With r2SCAN+rVV10//rev-vdW-DF2, we obtain for the reaction Si2H6* → SiH3SiH2* + H* on Si-terminated tetragonal WSi2(112) precovered with 18.5 W per nm² (1.24 nm² cell) (remark: the same calculation in rev-vdW-DF2 missed its lab check on clean surfaces' barriers; the surface itself rearranges; the layer is metastable; no saddle, as the path falls straight to the products; a reactant or product has no intact minimum; further bonds break past the saddle) a highest energy on the proposed pathway, relative to the vapour-phase reactant of -4.97 eV. Calculations on the dissociation of adsorbed O3 into adsorbed O2 and O on the Ru(0001) surface precovered with 1.9 MeCp ligands per nm² (1.59 nm² cell) with RPBE//rev-vdW-DF2 (remark: no saddle, as the path falls straight to the products; a reactant or product has no intact minimum) yield a highest energy on the proposed pathway, relative to the vapour-phase reactant of -2.61 eV. With rev-vdW-DF2, we obtain for AlHCl2(ads) → AlCl2(ads) + H(ads) on the Co(0001) surface (remark: this method missed its lab check; no saddle, as the path falls straight to the products; the top lies below the separated reactants or products) a highest energy on the proposed pathway, relative to the vapour-phase reactant of -1.87 eV. Calculations on Al(CH3)2Cl* dissociation to Al(CH3)Cl* + CH3* on Co-precovered CoAl(110) (Al/Co termination, 17.6 Co adatoms nm⁻²) (0.91 nm² cell) with RPBE//rev-vdW-DF2 (remark: may include the slab's own magnetism; no saddle, as the path falls straight to the products; a reactant or product has no intact minimum; further bonds break past the saddle) yield a highest energy on the proposed pathway, relative to the vapour-phase reactant of -0.46 eV.